First-principles data

At the PBE+D3(BJ) level, WMoS2Se2 (space group No. 156) ((0001) in-plane biaxial strain of -2.4%) shows an orientationally averaged effective hole mass (harmonic average) of 0.824 m₀, an E(ε) − E(0) of 18.15 meV/atom and an average in-plane normal stress (+ tensile, − compressive) of -6.745 GPa. At the DFT-PBE level, SrSnTi2O6 (space group No. 123) (P = 8 GPa) (remark: doubtful) shows an orientationally averaged effective hole mass (harmonic average) of 0.801 m₀. At the DFT-PBE level, Ba2SrTi3O9 (space group No. 99) shows an orientationally averaged effective hole mass (harmonic average) of 1.283 m₀. According to DFT-PBEsol, CsSrBr3 (space group No. 8) (remark: doubtful) has an orientationally averaged effective hole mass (harmonic average) of 1.676 m₀. According to DFT (LDA), Ba2CaTi3O9 (space group No. 123) has an orientationally averaged effective hole mass (harmonic average) of 1.706 m₀. At the DFT-PBE level, NaLiSe (space group F-43m) shows an orientationally averaged effective hole mass (harmonic average) of 0.710 m₀. At the DFT-PBEsol level, HfSi5C6 (space group P3m1) shows an orientationally averaged effective hole mass (harmonic average) of 0.764 m₀. According to WC, Al3InN4 (space group Pm-3m) (remark: doubtful) has an orientationally averaged effective hole mass (harmonic average) of 0.411 m₀. At the DFT-PBE level, MgSnAl4O8 (space group No. 216) (remark: doubtful) shows an orientationally averaged effective hole mass (harmonic average) of 1.647 m₀. At the GLLB-SC level, SnSi5C6 (space group No. 5) (P = 10 GPa) shows an orientationally averaged effective hole mass (harmonic average) of 0.601 m₀. At the r2SCAN+rVV10 level, Sr3SnZr2O9 (space group No. 65) (P = 12 GPa) shows an orientationally averaged effective hole mass (harmonic average) of 1.148 m₀. At the DFT (LDA) level, Sn4S7Se (space group R3m) (-1.6% biaxial strain in the (10-10) plane) (remark: doubtful) shows an orientationally averaged effective hole mass (harmonic average) of 0.712 m₀.